First-principles data

Compound & Theory & Remark & Result \\
\hline
Er3Si5 on diamond(111) & r2SCAN with HSE06 band edges & this method failed its lab check; 4f levels left out & n-type barrier height 4.16 eV; p-type barrier height 1.13 eV \\
ReO3-type ScF₃(110)/cubic ZnSe(110) heterojunction & r2SCAN+rVV10 with HSE06 band edges & - & valence band lineup (ScF₃ measured from ZnSe) -5.10 eV; conduction band lineup (ScF₃ measured from ZnSe) 1.35 eV \\
rhombohedral CaMgC₂O₆(10-11)/rhombohedral ZnPtF₆(01-12) heterojunction & r2SCAN+rVV10 with HSE06 band edges & - & valence band lineup (CaMgC₂O₆ measured from ZnPtF₆) 0.97 eV; conduction band lineup (CaMgC₂O₆ measured from ZnPtF₆) 3.90 eV \\
RhGe/3C-SiC(001) interface & r2SCAN with HSE06 band edges & this method failed its lab check & n-type barrier height 0.58 eV; p-type barrier height 1.65 eV \\
Pt3In on c-BN(001) & r²SCAN & - & energy per unit interface area 4.31 J/m^2 \\
P-31m Ta2N(10-10) on R32 Ga7Te10(01-12) & r2SCAN+rVV10 & this method failed a lab check: work of separation & ideal work of separation 2.24 J/m^2 \\
monoclinic HfTe₃(001)/thortveitite-type Lu₂Si₂O₇(010) & r2SCAN+rVV10 & - & shortest nearest-neighbour distance across the interface 3.20 Å; interfacial dipole shift 0.03 eV \\
P4132 Nb3Al2C(110) on F-43m BN(110) & r2SCAN+rVV10 & this method failed a lab check: work of separation & ideal work of separation 1.87 J/m^2 \\